First-principles data

[r2SCAN] SnS2 (tin disulfide), ultrathin sheet: valence band maximum below the vacuum level = 7.13 eV
[GFN1-xTB (tight binding)] SiGe3 in No. 187: cell volume per atom = 23.7 A^3/atom